PBEsol+D3 predicts that CaAl2Ge2O8 in P-3 (with the lattice vectors of SrAl2Ge2O8) has a calculated VBM–CBM gap of 3.3 eV.